DFT results

r2SCAN with HSE06's shift predicts that non-crystalline AsSbS (atomic ratio As:Sb:S = 7:38:55) (remark: a learned potential made the glass) has a refractive index at 1550 nm of 2.917.
r2SCAN+rVV10 gives amorphous Hf74Ta14Zr12 oxide (remark: a learned potential made the glass) a density of 8.944 g/cm³, a Young's modulus of 148 GPa, a mean coordination of the cations of 6.48, a mean bond length of 2.097 Å and a formation energy of -3.62 eV/atom.
r²SCAN gives amorphous Sn52Zn48 oxide (remark: a learned potential made the glass) a static dielectric constant of 14.0.
r²SCAN gives non-crystalline Si–Ca–O (25.4 at.% Si, 11.9 at.% Ca and 62.7 at.% O) (remark: a learned potential made the glass) a static dielectric constant of 6.50.
r2SCAN with HSE06's shift predicts that non-crystalline GeAsSe (atomic ratio Ge:As:Se = 35:33:32) (remark: a learned potential made the glass) has a refractive index at 1550 nm of 3.751.
r2SCAN with HSE06's shift gives non-crystalline Ta–Hf–Si–O (23 at.% Ta, 5 at.% Hf, 1.5 at.% Si and 70.5 at.% O) (remark: a learned potential made the glass) a computed Tauc gap of 4.65 eV and a refractive index at 633 nm of 2.119.
r2SCAN+rVV10 predicts that amorphous Si66Ca34 oxynitride with 7% N (remark: a learned potential made the glass) has a density of 2.648 g/cm³, a Young's modulus of 67.6 GPa, a mean coordination of the cations of 4.60, a mean bond length of 1.962 Å and a formation energy of -2.98 eV/atom.
r2SCAN+rVV10 predicts that non-crystalline B–Si–O (20.6 at.% B, 16.2 at.% Si and 63.2 at.% O) (remark: a learned potential made the glass) has a density of 2.061 g/cm³, a Young's modulus of 39.8 GPa, a mean coordination of the cations of 3.44, a mean bond length of 1.495 Å and a formation energy of -2.73 eV/atom.